1. cubic perovskite CsCdF3 in Pm-3m: r²SCAN rms atomic displacement of cesium per Cartesian direction at 298 K 0.117 angstrom, rms atomic displacement of cadmium per Cartesian direction at 298 K 0.084 angstrom, rms atomic displacement of fluorine per Cartesian direction at 298 K 0.133 angstrom
2. RbEuO2 in R-3m: r²SCAN rms atomic displacement of rubidium per Cartesian direction at 298 K 0.115 angstrom, rms atomic displacement of europium per Cartesian direction at 298 K 0.073 angstrom, rms atomic displacement of oxygen per Cartesian direction at 298 K 0.091 angstrom
3. Ag2Sr2SbP in P-6m2: r2SCAN+rVV10 rms atomic displacement of strontium per Cartesian direction at 298 K 0.104 angstrom, rms atomic displacement of silver per Cartesian direction at 298 K 0.121 angstrom, rms atomic displacement of antimony per Cartesian direction at 298 K 0.106 angstrom, rms atomic displacement of phosphorus per Cartesian direction at 298 K 0.103 angstrom
4. MnK2Te2 in Ibam: r2SCAN+rVV10 rms atomic displacement of potassium per Cartesian direction at 298 K 0.167 angstrom, rms atomic displacement of manganese per Cartesian direction at 298 K 0.136 angstrom, rms atomic displacement of tellurium per Cartesian direction at 298 K 0.148 angstrom
5. Sr2Bi2O5 in Pnma: r²SCAN rms atomic displacement of strontium per Cartesian direction at 298 K 0.092 angstrom, rms atomic displacement of bismuth per Cartesian direction at 298 K 0.092 angstrom, rms atomic displacement of oxygen per Cartesian direction at 298 K 0.113 angstrom
6. SrCu2O3 in Cmmm: r²SCAN rms atomic displacement of strontium per Cartesian direction at 298 K 0.081 angstrom, rms atomic displacement of copper per Cartesian direction at 298 K 0.079 angstrom, rms atomic displacement of oxygen per Cartesian direction at 298 K 0.092 angstrom
7. MoWTe2S2 in P-6m2: r2SCAN+rVV10 rms atomic displacement of tungsten per Cartesian direction at 298 K 0.066 angstrom, rms atomic displacement of molybdenum per Cartesian direction at 298 K 0.070 angstrom, rms atomic displacement of tellurium per Cartesian direction at 298 K 0.074 angstrom, rms atomic displacement of sulfur per Cartesian direction at 298 K 0.076 angstrom
8. CeRu4P12 in Im-3: r²SCAN rms atomic displacement of cerium per Cartesian direction at 298 K 0.088 angstrom, rms atomic displacement of ruthenium per Cartesian direction at 298 K 0.048 angstrom, rms atomic displacement of phosphorus per Cartesian direction at 298 K 0.060 angstrom
9. Cu7Mn in Fm-3m: r²SCAN rms atomic displacement of manganese per Cartesian direction at 298 K 0.074 angstrom, rms atomic displacement of copper per Cartesian direction at 298 K 0.083 angstrom
10. monoclinic lutetium nickelate: r2SCAN+U rms atomic displacement of lutetium per Cartesian direction at 298 K 0.064 angstrom, rms atomic displacement of nickel per Cartesian direction at 298 K 0.055 angstrom, rms atomic displacement of oxygen per Cartesian direction at 298 K 0.073 angstrom
11. ordered TiGe0.5Si1.5 in C222_1: r²SCAN rms atomic displacement of titanium per Cartesian direction at 298 K 0.057 angstrom, rms atomic displacement of germanium per Cartesian direction at 298 K 0.069 angstrom, rms atomic displacement of silicon per Cartesian direction at 298 K 0.073 angstrom
12. Heusler SnTiFe2: r²SCAN rms atomic displacement of iron per Cartesian direction at 298 K 0.073 angstrom, rms atomic displacement of titanium per Cartesian direction at 298 K 0.070 angstrom, rms atomic displacement of tin per Cartesian direction at 298 K 0.068 angstrom
13. rock-salt dysprosium monoarsenide: r²SCAN rms atomic displacement of dysprosium per Cartesian direction at 298 K 0.077 angstrom, rms atomic displacement of arsenic per Cartesian direction at 298 K 0.075 angstrom
14. MgH4S2I2 in Cmm2: r2SCAN+rVV10 rms atomic displacement of magnesium per Cartesian direction at 298 K 0.154 angstrom, rms atomic displacement of hydrogen per Cartesian direction at 298 K 0.292 angstrom, rms atomic displacement of sulfur per Cartesian direction at 298 K 0.175 angstrom, rms atomic displacement of iodine per Cartesian direction at 298 K 0.158 angstrom
15. Nb2PtSe2S4 in C2/m: r2SCAN+rVV10 rms atomic displacement of platinum per Cartesian direction at 298 K 0.094 angstrom, rms atomic displacement of niobium per Cartesian direction at 298 K 0.081 angstrom, rms atomic displacement of selenium per Cartesian direction at 298 K 0.089 angstrom, rms atomic displacement of sulfur per Cartesian direction at 298 K 0.092 angstrom
16. 2H-WS2 in P63/mmc: r2SCAN+rVV10 rms atomic displacement of tungsten per Cartesian direction at 298 K 0.065 angstrom, rms atomic displacement of sulfur per Cartesian direction at 298 K 0.075 angstrom